NbTeSe [P2₁/m]; r2SCAN+rVV10; K0 44 GPa
Ag₂AsSe₃ [Imm2]; r2SCAN+rVV10; K0 44 GPa
GaAlAsP [R3m]; r2SCAN+rVV10; K0 83 GPa
Pt₁₅AlSn₄ [P4/mmm]; DFT (r2SCAN); K0 226 GPa
NiSb₇As₂₄Te₄₈ [P1]; r2SCAN+rVV10; K0 23 GPa
K₃Ag₄Te₄ [Pbam]; r2SCAN+rVV10; K0 24 GPa
Be₃₁NiO₃₂ [Fmm2]; DFT (r2SCAN); K0 209 GPa
Ca2TiPt7As2P [I-4m2]; DFT (r2SCAN); K0 153 GPa
Sc₄NiGe₈ [Pmm2]; DFT (r2SCAN); K0 90 GPa
NiPd₁₅B₈ [Cm]; DFT (r2SCAN); K0 184 GPa
Sc6AsS3 [P21/m]; DFT (r2SCAN); K0 88 GPa
Zr₆N [P3̄1m]; DFT (r2SCAN); K0 111 GPa
Li₄F₃ [R3̄m]; r2SCAN+D4; K0 52 GPa
Ca₂NdSbO₆ [P2₁/c]; DFT (r2SCAN); K0 139 GPa
ordered AgTe₁.₅S₀.₅ [Cc]; r2SCAN+rVV10; K0 22 GPa
Ag₄₀Au₁₅Al [P1]; DFT (r2SCAN); K0 114 GPa
barite-type BaSeO₄; r2SCAN+rVV10; K0 56 GPa
LuBiO₂ [R3̄m]; DFT (r2SCAN); K0 121 GPa
K₂TiO₃ [Pnma]; r2SCAN+rVV10; K0 55 GPa
Ti6N [R-3]; DFT (r2SCAN); K0 140 GPa
Ti5Te8 [C2/m]; DFT (r2SCAN); K0 47 GPa
Nb₇B₄C₄ [Immm]; DFT (r2SCAN); K0 293 GPa
SmTiNi [P4/nmm]; DFT (r2SCAN); K0 92 GPa
Ba₂Zr₃MoF₂₀ [P1]; DFT (r2SCAN); K0 43 GPa